Calculated properties

1. non-crystalline InGaZnO4 formed by cooling at 270 kelvin per picosecond, O atom (bonded to 2 In and 1 Ga at 1.83 to 2.30 Å), defect-free, quenched sample 4: HSE06 on r2SCAN geometries (remark: such values missed their lab check; a learned potential made the glass) ¹⁷O quadrupole coupling constant (C_Q) 5.62 MHz